Calculations on a surface O atom (bonded to Si; accepting an H bond from N, accepting an H bond from O; 0.1 Å above the adsorbate-free surface's top heavy atom) beside intact adsorbed HNMe2 on α-quartz SiO2(0001) with 9.7 geminal silanols per nm² (coverage 0.70 per nm²) with r2SCAN ΔSCF on r2SCAN+rVV10 geometries (remark: its lab check passed, but had no case like this) yield a BE(O 1s) relative to E_vac of the surface prior to adsorption (single-line experimental calibration) of 536.20 eV, a binding energy offset of the oxygen 1s photoemission peak from the substrate's own peak of -1.81 eV, an initial-state O 1s chemical shift referenced to the substrate signal of -1.54 eV and a core-hole screening contribution to the O 1s BE shift relative to the substrate signal of -0.27 eV.